Calculated properties

| Formula | Symmetry | Case | Functional | Remark | Result |
|---|---|---|---|---|---|
| SrNiP | P-6m2 | on the lattice of SrPtP | HSE06 | doubtful | largest local spin magnetic moment μ_spin 0.152 μ_B |
| orthorhombic Al3InSb2As2 | Amm2 | - | PBEsol | - | atomic volume 27 A^3/atom |
| TaW2Nb | Pm | - | optB86b-vdW | - | enthalpy of formation -0.1 eV atom⁻¹ |
| tetragonal Ge2Si | I-4m2 | +4.5% shear deformation between [001] and [110] | AK13 | - | calculated smallest direct gap 1.171 eV |
| HfTeH2 | I4mm | - | PET-OMat-S (machine-learned potential) | - | second-order elastic constant C44 53.67 GPa; Poisson's ratio from the Hill-averaged bulk and shear moduli 0.208; longitudinal acoustic velocity (polycrystalline average) 4.288 km/s; transverse elastic wave velocity in the polycrystal 2.603 km/s; Debye temperature Θ_D from the average sound velocity 347.4 K |
| tetragonal TaScBa2O6 | P4/mmm | - | PBEsol | - | second-order elastic constant C33 331.3 GPa; second-order elastic constant C44 96.61 GPa; Poisson's ratio from the Hill-averaged bulk and shear moduli 0.240; longitudinal acoustic velocity (polycrystalline average) 6.382 km/s; transverse elastic wave velocity in the polycrystal 3.735 km/s; Debye temperature Θ_D from the average sound velocity 514.3 K |
| cubic Ni2Ta | Fd-3m | - | EAM (force field) | - | maximum phonon frequency at Γ (simulation cell) 418.2 cm⁻¹ |
| Fe3AlGe2 | Cmmm | - | HSE06 | - | DOS within ~0.4 eV of E_F 0.334 states/eV per atom; spin polarization near the Fermi level -7.39 %; largest local spin magnetic moment μ_spin 2.724 μ_B |
| monoclinic ZrHf2SSe5 | Cm | - | r²SCAN+D3(BJ) | - | enthalpy of formation -1.6 eV atom⁻¹ |
| orthorhombic NaH2SI | Pmma | - | HSE06 | - | enthalpy of formation -0.7 eV atom⁻¹ |
| tetragonal Hg2GeSiBi4 | I-4 | - | AM05 | - | enthalpy of formation 0.2 eV atom⁻¹ |
| tetragonal NbTiLa2Ge2 | P-4m2 | - | HISS | - | atomic volume 24 A^3/atom |
| hexagonal TaS | P63/mmc | - | PBEsol | - | lowest zone-center optical phonon frequency (negative if imaginary) 106.6 cm⁻¹ |
| Bi2GeS | I-42d | - | PET-MAD-S 1.6 (machine-learned potential) | - | enthalpy of formation 0.2 eV atom⁻¹ |
| tetragonal W2SO5 | P4mm | biaxially strained by +1% in the (110) plane | r²SCAN+rVV10 | doubtful: it relaxed to a cell whose proportions differ from the given one's by over 8% | strain energy 2.414 meV/atom; mean in-plane stress σ_∥ (positive = tensile) 2.166 GPa |
| tetragonal ZnTi4 | I4/mmm | biaxially strained by -1.2% in the (100) plane | r2SCAN | - | lattice parameter c 19.67 angstrom; crystallographic density D_x 5.221 g cm⁻³; average nearest-neighbour interatomic distance 2.799 angstrom; smallest first-neighbour distance of zinc 2.765 angstrom; first-shell Zn bond distance (max.) 2.914 angstrom; strain along the (100) plane normal 1.070 % |